Simulation summary

r2SCAN with semicore states predicts that an O atom (bonded to 4 In at 2.17 to 2.35 Å) in amorphous In-Ga-O with In:Ga = 3:1 (quenched, defect-free, sample ID 3) (remark: such values missed their lab check; a learned potential made the glass) has a quadrupole coupling C_Q of ¹⁷O of 2.43 MHz.

PBE0-D3(BJ)//ωB97X-D3(BJ) predicts that the gas-phase dissociative electron attachment e⁻ + AuMe(N2) → Au(N2)⁻ + CH3 (remark: not checked against measurements) has a thermochemical threshold energy at 0 K of 1.12 eV.

r2SCAN+rVV10 predicts that one Sn atom on free-standing monolayer 1H-MoS2 with three empty S columns about one ring (remark: not checked against measurements; leaving the opening costs more) has a barrier to pass through the sheet from where it lands of 2.00 eV.

r2SCAN+rVV10 gives the band of the less bonded N-H stretch of hydrogen-bonded NH2 bonded to Al (one mode per cell) at the reacting site after the step N-H* + SiMe3(NMe2) → N-SiMe3* + HNMe2 on AlN(10-10), with one NH2 on each top Al and one H on each top N (0.9 nm² cell) (remark: not checked against measurements; the product may have lower forms) an infrared intensity (per cell, field normal to the surface) of 6.4 km/mol.

binary-encounter-Bethe (BEB) theory on Hartree-Fock orbitals with an ωB97M-V threshold predicts that gaseous Zr(OH)2 (name: dihydroxozirconium) (remark: not checked against measurements; its ionization threshold is unsure; Hartree-Fock's electronic state may differ from DFT's; a ground state's spin is unsure) has an electron-impact ionization rate coefficient (Maxwellian electrons, kT = 2 eV) of 1.4e-15 m³/s, an electron-impact ionization rate coefficient (Maxwellian electrons, kT = 3 eV) of 5.8e-15 m³/s, an electron-impact ionization rate coefficient (Maxwellian electrons, kT = 5 eV) of 2.2e-14 m³/s and an electron-impact ionization rate coefficient (Maxwellian electrons, kT = 10 eV) of 7.9e-14 m³/s.

ωB97M(2)//PBE0-D3(BJ) gives the gas-phase reaction SiH3(StBu) → SiH3(SH) + Me2C=CH2 (remark: not checked against measurements) a reaction enthalpy at 298 K of 76.8 kJ/mol.

r2SCAN+rVV10 gives MeCHO adsorbed on bare Mo(110) (molecular adsorption, coverage 0.89 nm⁻²) a net Bader charge on the adsorbate of -1.02 e and a work function change on adsorption of -0.36 eV.

RPBE on rescaled PBEsol geometries gives the (7 $\bar{1}$ 1)-oriented surface of Al [Fm$\bar{3}$m] (miscut from (100), without reconstruction) (remark: not checked against measurements) a surface energy of 0.90 J/m².

RPBE//rev-vdW-DF2 gives Rh(EtCp)(CO)2 adsorbed on Rh(111) (remark: the same calculation in rev-vdW-DF2 missed its lab check on binding energies) a harmonic free energy of adsorption at 10 Pa (200 °C) of 0.11 eV, a harmonic free energy of adsorption at 10 Pa (300 °C) of 0.41 eV and a harmonic free energy of adsorption at 10 Pa (400 °C) of 0.70 eV.

harmonic transition-state theory on optB88-vdW//rev-vdW-DF2 predicts that the dissociation step *CH$_3$CC → *CH$_3$C + *C on the (10$\bar{1}$1) facet of Ru (remark: the same calculation in rev-vdW-DF2 missed its lab check on barriers) has a log10 of the forward rate constant in s⁻¹ (200 °C) of 6.4, a log10 of the forward rate constant in s⁻¹ (300 °C) of 7.6, a log10 of the forward rate constant in s⁻¹ (400 °C) of 8.5 and a log10 of the backward rate constant in s⁻¹ (300 °C, per site at unit coverages) of 0.4.

r2SCAN+rVV10 predicts that 6-atom iridium cluster on the (110) surface of tantalum (lowest in energy among the heaped or upright isomers) has a shortest Ir-Ir distance within the cluster of 2.41 Å, a shortest distance to a surface Ta atom of 2.45 Å, a net Bader charge on the cluster of -5.36 e, a net Hirshfeld spin moment on the cluster of 0.0 μB and an adhesion energy against the free cluster frozen in this shape (positive if bound) of 30.80 eV.

DD-PBE0 on HSE06 geometries predicts that Al on Si's site next to interstitial C in diamond cubic Si [Fd-3m] (charge 0, spin 1/2, about C2v symmetry, nucleus: Si with 3 Si at 2.33 to 2.34 Å and 1 Al at 2.35 Å, 3.51 Å from the atom with the most spin, mean of 2 alike) (remark: the isotropic part lacks core polarization) has an isotropic ²⁹Si hyperfine coupling a of -37.6 MHz and an axial ²⁹Si hyperfine coupling b (A∥ = a + 2b) of -5.09 MHz.

transition-state theory on rev-vdW-DF2//r2SCAN+rVV10 predicts that the reaction O-[C3H9Si]* + Hf(NO3)4 → O-Hf(NO3)3* + [C3H9Si]NO3 at a full inhibitor layer of (dimethylamino)trimethylsilane (bound by SiMe3(NMe2) + H* → SiC3H9* + C2H7N; 2.8 per nm²), less one molecule per cell, on amorphous SiO$_2$ surface with an OH density of 4.1 nm⁻² (1.45 nm² slab cell, gas phase at 10 Pa) (remark: not checked against measurements; one patch of a glass that a learned potential made; the slab has a lower form; with estimated vibrations) has a log10 of the rate constant of the reaction from the adsorbed state in s⁻¹ (250 °C) of -6.8.

r2SCAN meta-GGA gives O in an interstitial position in NiSi [Pnma] (remark: not checked against measurements) a formation energy relative to that of O's most stable site (extreme Ni-rich limit, where a native defect costs no energy) of 0.31 eV, a formation energy relative to that of O's most stable site (extreme Si-rich limit, where a native defect costs no energy) of 2.06 eV and a formation energy relative to that of O's most stable site (chemical potentials midway between their two extremes) of 1.01 eV.

HSE06 hybrid DFT predicts that a Mg-on-Cu substitution in Cu$_2$O [Pn$\bar{3}$m] (remark: spin-orbit coupling matters here, and is left out; this method missed its lab check) has a transition level above valence band (+1/0) of 1.59 eV and a transition level below conduction band (+1/0) of 0.44 eV.

r2SCAN meta-GGA gives a Zn atom (bonded to 4 O; 2.53 Å from the defect) at interstitial H (charge -1; as H on metal; nearest metals Ga at 1.8 Å, In at 1.8 Å, Zn at 2.5 Å, In at 2.8 Å and Ga at 2.8 Å) in a-InGaZnO (In:Ga:Zn = 4:2:3) (remark: not checked against measurements; a learned potential made the glass; usually not the lowest form at this charge; without the cell's charged background, about 0.2 eV higher per unit of positive charge; with the core hole its sign may differ) an initial-state Zn 1s binding-energy shift (relative to its element's mean in the defect-free film) of 0.51 eV and an initial-state Zn 1s binding-energy shift (relative to the same atom without the defect) of 0.27 eV.

optB88-vdW//r2SCAN+rVV10 gives the reaction [CH3S]* + Ru(tmm)(CO)3 → [CH3S]Ru(tmm)(CO)2* + CO (Ru(tmm)(CO)3 = tricarbonyl(trimethylenemethane)ruthenium) at a full inhibitor layer of methanethiol (bound by MeSH → CH3S* + ½ H2; 6.1 per nm²) on bare Cu(111) (1.48 nm² cell) (remark: not checked against measurements; an unconfirmed saddle) a transition-state energy (relative to the separated reactants) of 1.30 eV and an activation barrier (from the adsorbed state) of 1.97 eV.

DD-r2SCAN gives a Ru-on-Al substitution in α-Al$_2$O$_3$ (total magnetic moment 1 μB for q = -2 and 2 μB for q = -3, metastable configuration at q = -2) (remark: one charge is never the lowest (negative U); such values missed their lab check) a relaxation energy (charge -2, from the geometry of charge -3) of 1.76 eV, a Huang Rhys factor (charge -2, from the geometry of charge -3) of 47, an effective phonon energy (charge -2, along the -2/-3 configuration coordinate) of 32 meV, a relaxation energy (charge -3, from the geometry of charge -2) of 1.98 eV, a Huang Rhys factor (charge -3, from the geometry of charge -2) of 55 and an effective phonon energy (charge -3, along the -2/-3 configuration coordinate) of 31 meV.

r2SCAN+rVV10 predicts that the reaction Si-O + NH3 → Si-NH2 + H-O of one molecule with one Si-O bond in FSG (SiOF) with 7 at.% F (modeled as Si$_{36}$F$_8$O$_{68}$) (average of 3 typical bonds) (remark: barely checked against measurements; the glass is a bond-switching model; probably about 0.2 eV too low, to judge by coupled cluster on molecules; at some sites it includes the molecule's move from another atom, where it may react more easily) has an activation barrier (from the molecule's lowest state beside the bond) of 1.86 eV.

r2SCAN meta-GGA predicts that Nd-doped polar orthorhombic HfO$_2$ (Pca2₁) with Nd on 12.5% of cation sites and charge-compensating vacancies on 3.12% of O sites (at zero stress, single quasirandom Hf$_{28}$Nd$_4$O$_{62}$ supercell without domain walls, tensor axes: 1 long axis, 3 along P (P = 0 in fluorite)) (remark: not checked against measurements; the polar phase is strongly distorted) has an elastic constant C11 of 291 GPa, an elastic constant C22 of 395 GPa, an elastic constant C33 of 382 GPa, an elastic constant C23 of 132 GPa, an elastic constant C13 of 84 GPa and an elastic constant C12 of 120 GPa.

HSE06 hybrid DFT predicts that a N-on-F substitution in rhombohedral YOF (remark: a further charge may be stable) has a lowest stable charge of -2 e.

r2SCAN meta-GGA predicts that vacancy-assisted Si migration in HfN [Fm$\bar{3}$m] (Hf-site substitutional–vacancy pair, vacancy also on the Hf site) (remark: not checked against measurements) has a solute-vacancy binding energy (positive if they attract) of 0.37 eV.

r2SCAN-D4//PBE0-D3(BJ) gives the gas-phase reaction InH2(CF3) → InH(CF3) + H (remark: not checked against measurements) a bond dissociation enthalpy at 298 K of 284.1 kJ/mol.

rev-vdW-DF2 predicts that the dissociation of adsorbed H$_2$ into 2 H adatoms on Si-terminated tetragonal MoSi$_2$(112) at an initial H coverage of 9.7 nm⁻² (A = 1.24 nm²) (remark: this method missed its lab check on clean surfaces' barriers; the surface itself rearranges; the barrier may be too high, as the path starts above the reactants' lowest state; the layer rearranges into a higher form than its reference, and a lower one may exist; DFT didn't follow the whole path) has a reverse activation barrier from the separately adsorbed products of 1.25 eV.